Simulation summary

Calculations on the magnesium titanium selenide MgTiSe3 in R-3, #148 with PBEsol (remark: doubtful: the gap is so narrow that the bands may be inverted) yield a conduction-band effective mass of 0.93 m_e.
With PBE, we obtain for RhPtRuAl3 intermetallic in P4mm, #99 an E_f of -0.94 eV/atom.
Calculations on the lead cadmium selenide PbCdSe2 in R-3m, #166 with revPBE yield an average volume per atom of 27.7 A^3/atom.
Calculations on tetragonal diplatinum silicide (under 2.5 GPa) with PBEsol yield a Debye temperature from elastic wave velocities of 292.0 K.
With PBEsol, we obtain for Ga3NP2 in I-4m2 (+1.5% biaxial strain in the (001) plane) an average volume per atom of 17.0 A^3/atom.
With SCAN, we obtain for auricupride (Cu3Au) (remark: doubtful) an average electron speed at the Fermi level of 8.654 10⁵ m/s.
With r²SCAN, we obtain for Au2SnIn in P3m1 an E_f of -0.04 eV/atom.
Calculations on Al2NP in R3m, #160 with PET-OMAD-S (machine-learned potential) (remark: without LO-TO splitting) yield a top zone-centre optical mode of 647 cm-1.